First-principles data

| formula | space group | functional | remark | total magnetic moment per atom [μ_B/atom] |
|---|---|---|---|---|
| InN2Ta2 | Amm2, orthorhombic | r²SCAN | - | 0.00 |
| CoFe2Ni | Fm-3m, cubic | r²SCAN | - | 2.20 |
| BCsPbSe3 | P2_13, cubic | r2SCAN+rVV10 | - | 0.00 |
| NO3P2ScTh3 | Imm2, orthorhombic | r²SCAN | - | 0.00 |
| C2CoY | Amm2, orthorhombic | r²SCAN | - | 0.00 |
| O3Pd2 | Cmmm, orthorhombic | r²SCAN | the magnetic order is undecided | 0.03 |
| AlBFePd6 | P4/n, tetragonal | r²SCAN | - | 0.00 |
| BaNbO6SrY | F-43m, cubic | r²SCAN | - | 0.00 |
| Al2O4V | Pbcm, orthorhombic | r2SCAN+U | - | 0.00 |
| YRhGaSb3 | I4/mmm | r2SCAN+rVV10 | the magnetic order is undecided | 0.09 |
| InSbSi2 | Pc, monoclinic | r2SCAN+rVV10 | - | 0.00 |
| Ga2O9Si3Sr2 | R3, rhombohedral | r²SCAN | - | 0.00 |
| Nd2O6TiV | P2/c, monoclinic | r²SCAN | 4f moments left out | 0.00 |
| MgO4SiV | Imma, orthorhombic | HSE06 | - | 0.00 |
| NbP2Se7 | F222 | r2SCAN+rVV10 | - | 0.00 |
| O2Ti | C2, monoclinic | r²SCAN | - | 0.00 |
| Al4GaN5 | Cc, monoclinic | r²SCAN | - | 0.00 |
| Ni2P2O7 | C2/m | r2SCAN+U | - | 0.00 |
| AlOs3Tc4 | Pm, monoclinic | r²SCAN | - | 0.00 |
| CdPb3Se3Te | Pm-3m, cubic | r2SCAN+rVV10 | - | 0.00 |
| Al4Ge3 | Amm2, orthorhombic | r²SCAN | - | 0.00 |
| FeNiY3 | C2/m, monoclinic | r²SCAN | - | 0.00 |
| O7PTmW | P2_1, monoclinic | r2SCAN+rVV10 | 4f moments left out | 0.00 |
| Mo3S7 | C2 | r2SCAN+rVV10 | - | 0.00 |